Computed values

crystal & system & functional & remark & core-level O 1s binding-energy shift (relative to its element's mean in the defect-free film) [eV] \\
\hline
amorphous InGaZnO4 (cooled at 3 K/ps) & O atom (neighbours Zn at 1.87 Å (which has 4 O), Ga at 1.93 Å (5 O), In at 2.09 Å (5 O)), defect-free, quenched sample 5 & r²SCAN ΔSCF & not checked against measurements; a learned potential made the glass & -0.35 \\